{"formula": "LaRu", "sg": "Pm3̄m, no. 221", "xc": "r2SCAN+rVV10", "net magnetic moment [μB/atom]": 0.00}
{"formula": "MoRu", "sg": "P4/mmm, no. 123", "xc": "r²SCAN", "formation energy [eV/atom]": 0.08}
{"formula": "SrCa(TeO3)2", "sg": "P21/c", "xc": "r²SCAN", "net magnetic moment [μB/atom]": 0.00}
{"formula": "LiLuTl₂", "sg": "I4/mmm, no. 139", "xc": "r²SCAN", "density [g/cm³]": 10.47, "energy above competing phases [meV/atom]": 12, "cohesive energy [eV/atom]": 2.84, "states at Fermi level [per eV per atom]": 0.37}